Simulation summary

When the reaction Si-O + HF → Si-F + H-O of one molecule with one Si-O bond in La₂Si₂O₇ in the amorphous state (at one 1.64 Å bond picked for a low product, with the attacked Si bonded to 4 O, and the leaving O to 1 Si and 2 La at angles of 96° and 108° to the bond, with the molecule beside it, before it reacts) is calculated with r²SCAN+rVV10 (remark: a learned potential made the glass; other bonds change too), the d(Si–O) between the attacked and leaving atoms is 1.65 angstrom, the Si–F distance (attacked atom to the molecule's F) is 3.83 angstrom, the d(F_molecule–H_transferred) is 1.05 angstrom and the d(O_leaving–H_transferred) is 1.34 angstrom.

When the reaction Si-OH + HBr → Si-Br + H2O of one molecule with one Si-OH bond in a-SiO₂ with OH:Si = 1:6 (Si₃₆O₇₅H₆ cell) (at one 1.61 Å bond picked as typical, with the attacked Si bonded to 4 O, and the leaving O to 1 H and 1 Si at an angle of 125° to the bond, with the molecule beside it, before it reacts) is calculated with r²SCAN+rVV10 (remark: the glass is a bond-switching model), the d(Si–O) between the attacked and leaving atoms is 1.61 angstrom, the Si–Br distance (attacked atom to the molecule's Br) is 5.27 angstrom, the d(Br_molecule–H_transferred) is 1.45 angstrom and the d(O_leaving–H_transferred) is 4.41 angstrom.

We ran r²SCAN+rVV10 on the reaction Si-O + HF → Si-F + H-O of one molecule with one Si-O bond in CaMgSi₂O₆ in the amorphous state (at one 1.91 Å bond picked for a low product, with the attacked Si bonded to 5 O, and the leaving O to 2 Si and 1 Mg at angles of 93° and 138° to the bond, in the product) (remark: a learned potential made the glass; other bonds change too; the molecule splits at another bond first) and found that its d(Si–O) between the attacked and leaving atoms is 2.94 angstrom, its Si–F distance (attacked atom to the molecule's F) is 1.79 angstrom, its d(F_molecule–H_transferred) is 3.80 angstrom and its d(O_leaving–H_transferred) is 1.12 angstrom.